We ran r2SCAN meta-GGA on LuAsSe (No. 62) and found that its theoretical band gap Eg is 0.0 eV. When CdIn4Sb4S (No. 160) is calculated with r2SCAN+rVV10, the formation energy is -0.3 eV per atom. We ran r2SCAN+rVV10 on Ca2Au2Hg (No. 127) and found that its theoretical band gap Eg is 0.0 eV. We ran r2SCAN+rVV10 on an InAlSe2(110) slab (No. 140) and found that its valence band maximum below the vacuum level is 4.9 eV. When Na4(AsO4)(OH) (No. 62) is calculated with r2SCAN+rVV10, the density is 3.10 g/cm3, the decomposition energy (negative if stable) is -12 meV/atom and the atomization energy per atom is 3.98 eV per atom. When Zr7Ta9C16 (No. 2) is calculated with r2SCAN meta-GGA, the density is 10.76 g/cm3, the atomization energy per atom is 8.16 eV per atom and the density of states at the Fermi level is 0.27 per eV per atom. We ran r2SCAN+U on Li4FeW2SbO12 (No. 1) and found that its modulus of rigidity is 102 GPa and its modulus of elasticity in tension is 248 GPa. When Ac5C2Br9 (No. 2) is calculated with HSE06 hybrid DFT, the theoretical Eg^dir is 2.16 eV.